First-principles data

YAgO2 in P63/mmc; DFT (r2SCAN); temperature coefficient of the conduction band edge at 300 K (fixed lattice) -0.60 meV/K; fixed-lattice zero-point renormalisation of the conduction band edge -147 meV; CB edge energy shift ΔEc at 300 K excluding lattice expansion -280 meV
chalcopyrite zinc silicon phosphide in I4̄2d, #122; DFT (r2SCAN); VBM shift per unit temperature at 300 K excluding lattice expansion 0.11 meV/K; zero-point renormalization of the valence band maximum at fixed lattice parameters 30 meV; valence band edge shift at 300 K (fixed lattice) 48 meV
zinc scandium rhodium oxide (ZnScRhO₄) in Imma, #74; DFT (r2SCAN); VBM shift per unit temperature at 300 K excluding lattice expansion 0.16 meV/K; zero-point renormalization of the valence band maximum at fixed lattice parameters 159 meV; valence band edge shift at 300 K (fixed lattice) 177 meV
Ag₂In₂Te₃S in C2, #5; DFT (r2SCAN); temperature coefficient of the conduction band edge at 300 K (fixed lattice) -0.10 meV/K; fixed-lattice zero-point renormalisation of the conduction band edge -15 meV; CB edge energy shift ΔEc at 300 K excluding lattice expansion -37 meV
Si2ON2 in Cmc21; DFT (r2SCAN); VBM shift per unit temperature at 300 K excluding lattice expansion 0.28 meV/K; zero-point renormalization of the valence band maximum at fixed lattice parameters 310 meV; valence band edge shift at 300 K (fixed lattice) 357 meV
ZnTiO₃ (zinc metatitanate) in Cmc2₁, #36; DFT (r2SCAN); VBM shift per unit temperature at 300 K excluding lattice expansion 0.32 meV/K; zero-point renormalization of the valence band maximum at fixed lattice parameters 261 meV; valence band edge shift at 300 K (fixed lattice) 313 meV
ZnMoTeO₆ in P2₁2₁2, #18; DFT (r2SCAN); temperature coefficient of the conduction band edge at 300 K (fixed lattice) -0.42 meV/K; fixed-lattice zero-point renormalisation of the conduction band edge -251 meV; CB edge energy shift ΔEc at 300 K excluding lattice expansion -323 meV
Y3InO6 in R-3; DFT (r2SCAN); temperature coefficient of the conduction band edge at 300 K (fixed lattice) -0.31 meV/K; fixed-lattice zero-point renormalisation of the conduction band edge -173 meV; CB edge energy shift ΔEc at 300 K excluding lattice expansion -221 meV
ilmenite zinc metastannate; DFT (r2SCAN); temperature coefficient of the conduction band edge at 300 K (fixed lattice) -0.21 meV/K; fixed-lattice zero-point renormalisation of the conduction band edge -116 meV; CB edge energy shift ΔEc at 300 K excluding lattice expansion -149 meV
cerium hafnium oxide (CeHf₃O₈) in P1, #1; DFT (r2SCAN); VBM shift per unit temperature at 300 K excluding lattice expansion 0.41 meV/K; zero-point renormalization of the valence band maximum at fixed lattice parameters 241 meV; valence band edge shift at 300 K (fixed lattice) 310 meV
Si₂SeS₃ in Cm, #8; DFT (r2SCAN); VBM shift per unit temperature at 300 K excluding lattice expansion 0.20 meV/K; zero-point renormalization of the valence band maximum at fixed lattice parameters 75 meV; valence band edge shift at 300 K (fixed lattice) 113 meV
tetragonal strontium titanium oxide; DFT (r2SCAN); VBM shift per unit temperature at 300 K excluding lattice expansion 0.04 meV/K; zero-point renormalization of the valence band maximum at fixed lattice parameters 244 meV; valence band edge shift at 300 K (fixed lattice) 229 meV
corundum-type gallia; DFT (r2SCAN); temperature coefficient of the conduction band edge at 300 K (fixed lattice) -0.23 meV/K; fixed-lattice zero-point renormalisation of the conduction band edge -151 meV; CB edge energy shift ΔEc at 300 K excluding lattice expansion -182 meV
Sr3SiO in Pnma; DFT (r2SCAN); VBM shift per unit temperature at 300 K excluding lattice expansion -0.05 meV/K; zero-point renormalization of the valence band maximum at fixed lattice parameters 17 meV; valence band edge shift at 300 K (fixed lattice) 0.00 meV
orthorhombic barium orthosilicate; DFT (r2SCAN); VBM shift per unit temperature at 300 K excluding lattice expansion 0.71 meV/K; zero-point renormalization of the valence band maximum at fixed lattice parameters 343 meV; valence band edge shift at 300 K (fixed lattice) 477 meV
GaAl7N8 in Cm; DFT (r2SCAN); VBM shift per unit temperature at 300 K excluding lattice expansion 0.18 meV/K; zero-point renormalization of the valence band maximum at fixed lattice parameters 189 meV; valence band edge shift at 300 K (fixed lattice) 214 meV